Computed values

compound, symmetry, functional, average Ga-site bond length (5 nearest neighbors) [Å]
Ga2Si2O7, C2/c, DFT (PBEsol), 1.922